Simulation summary

[G₀W₀@r²SCAN (with r²SCAN's spin-orbit coupling added)] NaAlSe2 [I-42d]: calculated least direct gap by G0W0 with spin-orbit coupling = 4.52 eV, calculated excess of the least direct gap over the band gap by G0W0 with spin-orbit coupling = 0.00 eV
[G₀W₀@r²SCAN (with r²SCAN's spin-orbit coupling added)] SrIn2Te2Se2 [F222]: calculated least direct gap by G0W0 with spin-orbit coupling = 2.74 eV, calculated excess of the least direct gap over the band gap by G0W0 with spin-orbit coupling = 0.37 eV
[G₀W₀@r²SCAN (with r²SCAN's spin-orbit coupling added)] RbSbF5 [P1]: calculated least direct gap by G0W0 with spin-orbit coupling = 7.94 eV, calculated excess of the least direct gap over the band gap by G0W0 with spin-orbit coupling = 0.68 eV
[G₀W₀@r²SCAN (with r²SCAN's spin-orbit coupling added)] Mg3ZnO4 [Pm-3m]: calculated least direct gap by G0W0 with spin-orbit coupling = 6.41 eV, calculated excess of the least direct gap over the band gap by G0W0 with spin-orbit coupling = 1.27 eV
[G₀W₀@r²SCAN (with r²SCAN's spin-orbit coupling added)] LaBi3S6 [P2_1/m]: calculated least direct gap by G0W0 with spin-orbit coupling = 1.56 eV, calculated excess of the least direct gap over the band gap by G0W0 with spin-orbit coupling = 0.14 eV
[G₀W₀@r²SCAN (with r²SCAN's spin-orbit coupling added)] Cs2AgNbSe4 [Fddd]: calculated least direct gap by G0W0 with spin-orbit coupling = 3.39 eV, calculated excess of the least direct gap over the band gap by G0W0 with spin-orbit coupling = 0.13 eV
[G₀W₀@r²SCAN (with r²SCAN's spin-orbit coupling added)] InSiSe3 [R-3]: calculated least direct gap by G0W0 with spin-orbit coupling = 2.19 eV, calculated excess of the least direct gap over the band gap by G0W0 with spin-orbit coupling = 0.31 eV
[G₀W₀@r²SCAN (with r²SCAN's spin-orbit coupling added)] Zn2SeS [P-4m2]: calculated least direct gap by G0W0 with spin-orbit coupling = 3.01 eV, calculated excess of the least direct gap over the band gap by G0W0 with spin-orbit coupling = 0.00 eV
[G₀W₀@r²SCAN (with r²SCAN's spin-orbit coupling added)] Cd3ZnTe4 [I-42m]: calculated least direct gap by G0W0 with spin-orbit coupling = 1.72 eV, calculated excess of the least direct gap over the band gap by G0W0 with spin-orbit coupling = 0.00 eV
[G₀W₀@r²SCAN (with r²SCAN's spin-orbit coupling added)] Y4Ti3SnO14 [R-3m]: calculated least direct gap by G0W0 with spin-orbit coupling = 5.10 eV, calculated excess of the least direct gap over the band gap by G0W0 with spin-orbit coupling = 0.00 eV
[G₀W₀@r²SCAN (with r²SCAN's spin-orbit coupling added)] Sb(BF4)F4 [P2_1/c]: calculated least direct gap by G0W0 with spin-orbit coupling = 9.97 eV, calculated excess of the least direct gap over the band gap by G0W0 with spin-orbit coupling = 0.04 eV
[G₀W₀@r²SCAN (with r²SCAN's spin-orbit coupling added)] CsAsSe3 [P2_1]: calculated least direct gap by G0W0 with spin-orbit coupling = 2.43 eV, calculated excess of the least direct gap over the band gap by G0W0 with spin-orbit coupling = 0.01 eV
[G₀W₀@r²SCAN (with r²SCAN's spin-orbit coupling added)] Ag2MgGeTe4 [I-42m]: calculated least direct gap by G0W0 with spin-orbit coupling = 0.67 eV, calculated excess of the least direct gap over the band gap by G0W0 with spin-orbit coupling = 0.00 eV
[G₀W₀@r²SCAN (with r²SCAN's spin-orbit coupling added)] YWN3 [C2/c]: calculated least direct gap by G0W0 with spin-orbit coupling = 3.62 eV, calculated excess of the least direct gap over the band gap by G0W0 with spin-orbit coupling = 0.15 eV
[G₀W₀@r²SCAN (with r²SCAN's spin-orbit coupling added)] WSiO5 [P4/n]: calculated least direct gap by G0W0 with spin-orbit coupling = 5.54 eV, calculated excess of the least direct gap over the band gap by G0W0 with spin-orbit coupling = 0.29 eV
[G₀W₀@r²SCAN (with r²SCAN's spin-orbit coupling added)] beta-Ga2Se3: calculated least direct gap by G0W0 with spin-orbit coupling = 2.44 eV, calculated excess of the least direct gap over the band gap by G0W0 with spin-orbit coupling = 0.00 eV